Computed values

Ni2Al3 (P-3m1, no. 164), randomly distributed Ni vacancies, c = 12.0/100 per lattice site, or 30% relative to Ni sites only | DFT-PBEsol | typical Ni–Ni NN distance: 2.67 Å | typical dNN(Ni→Al): 2.39 Å | typical Al–Al NN distance: 2.70 Å
bilayer of a-HfO2 on top of a-InGa3Zn2O8, added N atom (bonded to 2 Ga at 1.86 to 1.88 Å, 1 Zn at 2.09 Å and 1 In at 2.16 Å; 6.2 Å into the amorphous InGa3Zn2O8 from the interface) at an O vacancy with added N (charge -1; 6.2 Å into the amorphous InGa3Zn2O8 from the interface) in a stack | HSE06 ΔSCF (remark: atoms' shifts narrowly missed their lab check; one small model of the interface; includes a wider rearrangement of the stack) | binding energy (BE) of nitrogen 1s electrons referred to the top of the valence band of amorphous InGa3Zn2O8, calibrated using one measured line: 394.31 eV
CH3C(CH2)NH2 adspecies on the Si termination of CoSi2(111) | optB88-vdW//rev-vdW-DF2 (remark: the same calculation in rev-vdW-DF2 missed its lab check) | surface binding energy of the adsorbate, Eb (negative if bound): -1.16 eV | E_f [CH4(g)/NH3(g)/H2(g) reference]: 2.05 eV
gas-phase dissociative electron attachment e⁻ + ZnMe(vinyl) → Zn(vinyl) + CH3⁻ | B2GP-PLYP-D3(BJ)//ωB97X-D3(BJ) (remark: not checked against measurements) | 0 K thermochemical limit for the reaction: 3.17 eV
isolated neutral Tl–Tl atom pair, head-on approach along the lowest potential curve found, at the stated c.m. energy | scalar-relativistic PBE0 (remark: not checked against measurements; lacks spin-orbit coupling, which matters here) | classical turning point at 1 eV: 2.243 Å | classical turning point at 3 eV: 2.095 Å | classical turning point at 10 eV: 1.864 Å | classical turning point at 30 eV: 1.617 Å | classical turning point at 100 eV: 1.336 Å
reaction [Ga(H2O)6]³⁺ + C3H5NO2S²⁻ ⇌ [Ga(C3H5NO2S)(H2O)3]⁺ + 3 H2O in aqueous solution, ligand, in any protonation state: L-cysteinate | r2SCAN-D4/SMD//B3LYP-D4 with 12 explicit outer waters (remark: the same calculation in ωB97M-V/SMD missed its lab check; the method's mean absolute error on like measurements is 1.9 log units) | log₁₀ K_bind (25 °C): 14.9
TiO2 (P42/mnm), (100) surface, rutile-type structure, 18.4 Å slab, relaxed in the 1×1 cell, cut between atomic planes 0.50 Å apart, with O outermost on both sides, for the outermost O atom | DFT (r2SCAN) | outward relaxation relative to the bulk-terminated position: 0.05 Å | lateral atomic relaxation from the bulk-truncated position: 0.30 Å | QTAIM atomic charge: -1.07 e | nearest O–Ti separation: 1.837 Å
In-Ga-O in the amorphous phase (In:Ga at. ratio 1:2), O atom (bonded to 3 Ga; 2.33 Å from the defect) at an O vacancy holding two H (charge +2; as one H on metal and a hydroxyl; the missing O was bonded to 4 Ga; nearest metals Ga at 1.8 Å, Ga at 2.0 Å, Ga at 2.2 Å, Ga at 2.2 Å and Ga at 3.3 Å) | LAK on r2SCAN geometries (remark: such values missed their lab check; a learned potential made the glass) | oxygen-17 quadrupolar coupling C_Q: 6.35 MHz
Ge solute at the (10-11)[1-210] symmetrical tilt grain boundary in hcp Ru, most open Ru substitutional site, solute coverage 1/0.66 nm⁻² | DFT (r2SCAN) (remark: this method missed its lab check) | solute segregation energy, referenced to a substitutional site in bulk Ru (negative values favour segregation): 0.07 eV
glassy InGaZnO4, O atom (neighbours Ga at 1.93 Å (which has 5 O), In at 2.05 Å (5 O), In at 2.10 Å (6 O), Zn at 2.34 Å (5 O)), sample 1, generated by quenching, no defect introduced, smeared by 1 eV, energy axis anchored to the peak position measured for ZnO | LAK with a full core hole on r2SCAN geometries (remark: such values missed their lab check; a learned potential made the glass) | O K-edge absorption onset at a cross section of 0.25 Mb: 531.95 eV | O K-edge XAS centroid (528–548 eV): 538.83 eV | O K-edge XAS peak position (1st of 2 peaks): 533.7 eV | O K-edge absorption peak energy (2nd of 2 peaks): 540.2 eV
the Hf vacancy on Al-terminated D022 Al3Hf(112), top atoms shifted to the lowest form found in the cut's own cell | DFT (r2SCAN) (remark: not checked against measurements) | E_form^eff (T = 300 °C, vs. bulk crystal at exact stoichiometry): 0.27 eV
strontium-doped ZrO2, antipolar orthorhombic phase (Pbca), 3.12% of cation sites doped, 1.56% of oxygen sites vacant as compensation, zero stress, one Zr31SrO63 special quasirandom structure (SQS) | r2SCAN+rVV10 | average QTAIM atomic charge of Sr: 1.60 e | average QTAIM atomic charge of Zr: 2.69 e | average QTAIM atomic charge of O: -1.35 e